r2SCAN+rVV10 gives the reaction HBr(g) → Br(surface) + 1/2 H2(g) on Br/Cu(100) with 11.8 Br atoms nm⁻² adsorbed on the originally clean surface (1.01 nm² slab cell) (remark: this method missed its lab check; a rebuilt layer, which a real surface needn't reach) a mean energy change of the reaction on going from zero to this coverage of -1.09 eV.
HSE06//r2SCAN+rVV10 gives the reaction HF(g) → HF(surface, split or whole) on HF-adsorbed a-HfO2 (10.0 HF/nm², initially bare surface) (1.20 nm² slab cell) (remark: not checked against measurements; a rebuilt layer, which a real surface needn't reach; one patch of a glass that a learned potential made) a mean energy change of the reaction on going from zero to this coverage of -1.33 eV and an average ΔE of reaction over the coverage range from 7.5 per nm² to the present coverage of -0.90 eV.
RPBE//r2SCAN+rVV10 predicts that the reaction HF(g) → HF(surface, split or whole) on reconstruction of the fluorinated rutile TiO2 (110) facet with terminally bound and bridging F atoms, after HF adsorption (3.5 molecules nm⁻²) (1.15 nm² slab cell) (remark: not checked against measurements; a rebuilt layer, which a real surface needn't reach; sensitive to the slab's thickness) has a mean energy change of the reaction on going from zero to this coverage of -0.52 eV and an average ΔE of reaction over the coverage range from 1.7 per nm² to the present coverage of -0.50 eV.
HSE06//r2SCAN+rVV10 gives the reaction HF(g) → HF(surface, split or whole) on AlN(10-10), with one OH on each top Al and one H on each top N, after adsorbing 8.6 HF per nm² (0.93 nm² cell) (remark: not checked against measurements; a rebuilt layer, which a real surface needn't reach; the starting surface has a lower form) a mean energy change of the reaction on going from zero to this coverage of -1.75 eV and an average ΔE of reaction over the coverage range from 6.5 per nm² to the present coverage of -1.32 eV.
r2SCAN+rVV10 gives the reaction HF(g) → F(surface) + 1/2 H2(g) on initially unpassivated, dimerized diamond (100) in the symmetric (2×1) structure, after adsorbing 7.9 fluorine atoms per nm² (1.01 nm² slab cell) (remark: this method missed its lab check on metals; r2SCAN+rVV10's magnetism here may be an artefact) a mean energy change of the reaction on going from zero to this coverage of -1.16 eV.
r2SCAN+rVV10 gives the reaction Br(g) → Br(surface) on Br/Al(110) with 1.1 Br atoms nm⁻² adsorbed on the originally clean surface (0.90 nm² slab cell) (remark: this method missed its lab check) a mean energy change of the reaction on going from zero to this coverage of -3.38 eV.
RPBE//r2SCAN+rVV10 gives the reaction HCl(g) → Cl(surface) + 1/2 H2(g) on Cl/Mo(100) with 1.3 Cl atoms nm⁻² adsorbed on the originally clean surface (0.79 nm² slab cell) (remark: r2SCAN+rVV10 missed its lab check; a rebuilt layer, which a real surface needn't reach; r2SCAN+rVV10's magnetism here may be an artefact) a mean energy change of the reaction on going from zero to this coverage of -1.95 eV.
RPBE//r2SCAN+rVV10 gives the reaction HCl(g) → Cl(surface) + 1/2 H2(g) on initially bare Si(100), with buckled dimers (p(2×2)), after adsorbing 8.5 Cl per nm² (1.18 nm² cell) (remark: r2SCAN+rVV10 missed its lab check on metals; a rebuilt layer, which a real surface needn't reach) a mean energy change of the reaction on going from zero to this coverage of -1.08 eV.
HSE06//r2SCAN+rVV10 predicts that the reaction O(surface) + 2 HF(g) → 2 F(surface) + H2O(g) on surface obtained from fluorinated wurtzite ZnO(0001) (bridging F density 5.6 nm⁻²) by substituting 2 F per O at a density of 3.7 O nm⁻² (1.08 nm² slab cell) (remark: not checked against measurements; the polar slab has an unscreened field) has a mean energy change of the reaction on going from zero to this coverage of -1.54 eV and an average ΔE of reaction over the coverage range from 2.8 per nm² to the present coverage of -1.41 eV.
HSE06//r2SCAN+rVV10 gives the reaction H(surface) + HCl(g) → Cl(surface) + H2(g) on (100)-(2×1) Si0.5Ge0.5 with a single H on each dimer atom, after trading 0.8 H per nm² for Cl (1.23 nm² slab cell) (remark: r2SCAN+rVV10 missed its lab check on metals; one random arrangement of the alloy) a mean energy change of the reaction on going from zero to this coverage of -0.67 eV.
rev-vdW-DF2//r2SCAN+rVV10 gives the reaction 1/2 O2(g) → O(surface) on O/Ru(0001) with 15.9 O atoms nm⁻² adsorbed on the originally clean surface (0.76 nm² slab cell) (remark: r2SCAN+rVV10 missed its lab check) a mean energy change of the reaction on going from zero to this coverage of -2.32 eV and an average ΔE of reaction over the coverage range from 11.9 per nm² to the present coverage of -1.56 eV.
RPBE//r2SCAN+rVV10 gives the reaction OH(surface) + HF(g) → F(surface) + H2O(g) on rearranged form of hydroxylated hexagonal La2O3(0001), with OH, after replacing 0.8 OH per nm² by F (1.20 nm² cell) (remark: not checked against measurements) a mean energy change of the reaction on going from zero to this coverage of -0.98 eV.
(RPA+rSE)@PBEsol//r2SCAN+rVV10 gives the reaction HCl(g) → HCl(surface, split or whole) on hydroxylated α-Al2O3(0001) with 15.3 bridge-bonded OH per nm², after HCl adsorption of 0.7 per nm² (1.37 nm² slab cell) (remark: not checked against measurements) a mean energy change of the reaction on going from zero to this coverage of -0.82 eV.
r2SCAN+rVV10 gives the reaction NH2(surface) + 1/2 F2(g) → F(surface) + 1/2 N2(g) + H2(g) on structurally rearranged NH2- and NH-functionalized amorphous Si3N4 with fluorine in place of 1.7 NH2 groups per square nanometer (1.16 nm² slab cell) (remark: not checked against measurements; its edge-sharing tetrahedra may be unusually reactive; one patch of a glass that a learned potential made) a mean energy change of the reaction on going from zero to this coverage of -2.85 eV.
HSE06//r2SCAN+rVV10 predicts that the reaction O(surface) + Cl2(g) → 2 Cl(surface) + 1/2 O2(g) on initially bare monoclinic ZrO2(-111), after replacing 6.8 O per nm² by 2 Cl each (1.33 nm² cell) (remark: not checked against measurements; a rebuilt layer, which a real surface needn't reach) has a mean energy change of the reaction on going from zero to this coverage of 0.00 eV.
r2SCAN+rVV10 gives the reaction 1/2 Br2(g) → Br(surface) on TiN(100) surface carrying 5.6 adsorbed bromine atoms per nm², with no adsorbates beforehand (0.71 nm² slab cell) (remark: not checked against measurements) a mean energy change of the reaction on going from zero to this coverage of -2.28 eV and an average ΔE of reaction over the coverage range from 2.8 per nm² to the present coverage of -2.15 eV.